GGA-PBE run on B2 NiAl (Pm-3m), under uniaxial strain of +2% in the [111] direction, other dimensions fixed finished: DOS within ~0.2 eV of E_F = 0.430 states/eV per atom, mean Fermi speed = 6.892 10⁵ m/s, E(ε) − E(0) = 4.503 meV/atom, uniaxial tensile stress (negative in compression) = 5.866 GPa